| compound | case | method | remark | Ru 3d5/2 binding energy shift relative to the substrate peak [eV] |
|---|---|---|---|---|
| bare RuAl(110) | surface Ru atom (bonded to 6 Al and 4 Ru, and to N of the adsorbate; 0.2 Å above the adsorbate-free surface's top heavy atom; one of 2 alike) beside intact adsorbed Zr(NMe2)4, coverage 1.00 per nm² | RPBE ΔSCF on r2SCAN+rVV10 geometries | its lab check passed, but had no case like this | 0.30 |